Simulation summary

## SnTiSr2O6 in Fm-3m
DFT-r2SCAN results
energy of formation: -2.96 eV/atom